Q: What does TPSS give for the (010) surface of Al4AsSb3 (space group Cm) (4.3 Å film)?
A: The IP is 5.28 eV.

Task: estimate the HSE06 result for the (111) surface of cubic Ag2O (space group Pn-3m) (11.1 Å film).
Answer: IP 5.74 eV

Task: estimate the PBE+D3(BJ) result for the (100) surface of GeSiO4 (space group P21) (4.4 Å film).
Answer: IP 8.22 eV

Q: What does LDA give for the (11-20) surface of GaAlN2 (space group P3m1) (6.3 Å film)?
A: The IP is 6.18 eV.